First-principles data

The Zr–C complex (Zr_Al–C_Al) in corundum (aluminium oxide) (charge -1, spin 1/2, about C1 symmetry, nucleus: O with 3 Al at 1.78 to 1.92 Å and 1 Zr at 2.82 Å, 2.7 Å from the atom with the most spin) was studied in HSE (remark: this charge is never the stable one), where its oxygen-17 hyperfine interaction tensor eigenvalue closest to zero equals -2.29 MHz, its oxygen-17 hyperfine interaction tensor eigenvalue with the middle absolute value equals -2.46 MHz, its largest-magnitude principal value of the ¹⁷O hyperfine tensor equals -7.12 MHz and its core-polarization contribution to the ¹⁷O isotropic hyperfine coupling constant equals 1.00 MHz.
The Y–N complex (Y_Zr–N_O) in zircon-type ZrSiO4 (charge 0, spin 1, about Cs symmetry, nucleus: O with 1 Si at 1.62 Å, 1 Zr at 2.20 Å and 1 Y at 2.27 Å, 2.7 Å from the atom with the most spin) was studied in HSE, where its oxygen-17 hyperfine interaction tensor eigenvalue closest to zero equals -2.74 MHz, its oxygen-17 hyperfine interaction tensor eigenvalue with the middle absolute value equals -3.31 MHz, its largest-magnitude principal value of the ¹⁷O hyperfine tensor equals -7.68 MHz and its core-polarization contribution to the ¹⁷O isotropic hyperfine coupling constant equals 1.20 MHz.
Within HSE, the Si–Ga complex (Si_Ge–Ga_Ge) in rutile germanium oxide (charge +1, spin 1, about Cs symmetry, nucleus: O with 2 Ge at 1.86 to 1.87 Å and 1 Ga at 1.93 Å, 2.7 Å from the atom with the most spin, mean of 2 alike) is found to have an oxygen-17 hyperfine interaction tensor eigenvalue closest to zero of -0.01 MHz, an oxygen-17 hyperfine interaction tensor eigenvalue with the middle absolute value of 1.69 MHz, a largest-magnitude principal value of the ¹⁷O hyperfine tensor of -6.00 MHz and a core-polarization contribution to the ¹⁷O isotropic hyperfine coupling constant of 2.22 MHz.
The F–C complex (F_O–C_O) in ordered Hf0.5Zr0.5O2 (space group No. 7) (polar orthorhombic phase, Hf and Zr in alternate (001) planes, charge -2, spin 1/2, on the O site with 1 Hf and 2 Zr at a mean 2.11 Å and the O site with 2 Hf and 2 Zr at a mean 2.19 Å, about C1 symmetry, nucleus: O with 2 Hf at 2.13 to 2.18 Å and 2 Zr at 2.14 to 2.18 Å, 2.18 Å from the atom with the most spin) was studied in HSE, where its oxygen-17 hyperfine interaction tensor eigenvalue closest to zero equals 3.96 MHz, its oxygen-17 hyperfine interaction tensor eigenvalue with the middle absolute value equals 5.23 MHz, its largest-magnitude principal value of the ¹⁷O hyperfine tensor equals -15.5 MHz and its core-polarization contribution to the ¹⁷O isotropic hyperfine coupling constant equals 3.82 MHz.
Mn on the Ti site in rutile titania (charge 0, spin 3/2, about D2h symmetry, nucleus: O with 1 Mn at 1.90 Å and 2 Ti at 1.93 to 2.00 Å, 1.9 Å from the atom with the most spin, mean of 4 alike) was studied in HSE, where its oxygen-17 hyperfine interaction tensor eigenvalue closest to zero equals -1.85 MHz, its oxygen-17 hyperfine interaction tensor eigenvalue with the middle absolute value equals -3.87 MHz, its largest-magnitude principal value of the ¹⁷O hyperfine tensor equals 7.35 MHz and its core-polarization contribution to the ¹⁷O isotropic hyperfine coupling constant equals -0.09 MHz.
The Zr–Si complex (Zr_Hf–Si_Hf) in m-hafnium dioxide (charge +1, spin 1/2, about C1 symmetry, nucleus: O with 1 Si at 1.78 Å, 1 Hf at 2.39 Å and 1 Zr at 2.52 Å, 2.18 Å from the atom with the most spin) was studied in HSE, where its oxygen-17 hyperfine interaction tensor eigenvalue closest to zero equals 11.7 MHz, its oxygen-17 hyperfine interaction tensor eigenvalue with the middle absolute value equals 12.0 MHz, its largest-magnitude principal value of the ¹⁷O hyperfine tensor equals -209 MHz and its core-polarization contribution to the ¹⁷O isotropic hyperfine coupling constant equals 63.3 MHz.
The Nb–Ge complex (Nb_Zr–Ge_Zr) in m-zirconium oxide (charge 0, spin 1/2, about C1 symmetry, nucleus: O with 3 Zr at 2.09 to 2.17 Å, 2.54 Å from the atom with the most spin) was studied in HSE (remark: this charge is never the stable one), where its oxygen-17 hyperfine interaction tensor eigenvalue closest to zero equals -31.6 MHz, its oxygen-17 hyperfine interaction tensor eigenvalue with the middle absolute value equals -31.7 MHz, its largest-magnitude principal value of the ¹⁷O hyperfine tensor equals -48.0 MHz and its core-polarization contribution to the ¹⁷O isotropic hyperfine coupling constant equals 3.83 MHz.
Within HSE, the Be–Al complex (Be_Ga–Al_Ga) in β-gallia (charge 0, spin 1/2, on the Ga site with 4 O at a mean 1.84 Å and the Ga site with 6 O at a mean 2.00 Å, about C1 symmetry, nucleus: O with 1 Be at 1.60 Å and 2 Ga at 1.83 to 1.94 Å, 2.7 Å from the atom with the most spin, the higher in isotropic coupling's size of 2 such) is found to have an oxygen-17 hyperfine interaction tensor eigenvalue closest to zero of 0.90 MHz, an oxygen-17 hyperfine interaction tensor eigenvalue with the middle absolute value of 1.03 MHz, a largest-magnitude principal value of the ¹⁷O hyperfine tensor of -11.2 MHz and a core-polarization contribution to the ¹⁷O isotropic hyperfine coupling constant of 3.15 MHz.
Within HSE, the Ga–Ga complex (Ga_In–Ga_In) in bixbyite indium sesquioxide (space group No. 206) (charge +1, spin 1/2, on the In site with 6 O at a mean 2.18 Å and the In site with 6 O at a mean 2.19 Å, about C1 symmetry, nucleus: O with 4 In at 2.13 to 2.27 Å, 2.65 Å from the atom with the most spin) is found to have an oxygen-17 hyperfine interaction tensor eigenvalue closest to zero of 2.21 MHz, an oxygen-17 hyperfine interaction tensor eigenvalue with the middle absolute value of 2.60 MHz, a largest-magnitude principal value of the ¹⁷O hyperfine tensor of -38.8 MHz and a core-polarization contribution to the ¹⁷O isotropic hyperfine coupling constant of 11.7 MHz.